Simulation summary

With DFT-r2SCAN, we obtain for MoRh2Al in P4/mmm, No. 123 a calculated Eg of 0.0 eV.
With DFT-r2SCAN, we obtain for Mg3Zn3S2Se4 in Cm (-1% uniaxial strain along [010]) a calculated Eg of 2.5 eV.
Calculations on NaTe in P-1, No. 2 with r2SCANh yield a calculated Eg of 1.5 eV.
Calculations on Ta3Si2 in P4/mbm with LDA (VWN) yield a calculated Eg of 0.0 eV.
With LC-ωPBE, we obtain for Lu3AlC2F4 in Cm, No. 8 (constrained to the Lu3ScC2F4 lattice) a calculated Eg of 7.0 eV.
Calculations on EuAg3Ga in I4mm, No. 107 with PBEsol+SOC yield a calculated Eg of 0.0 eV.
Calculations on InAl3P3Sb in Pmm2, No. 25 (under biaxial strain of +3% in the (001) plane) with DFT-PBEsol yield a calculated Eg of 0.9 eV.
With r2SCAN+rVV10, we obtain for RbMgInCl6 in P312, No. 149 (constrained to the RbMgBiCl6 lattice) a calculated Eg of 4.3 eV.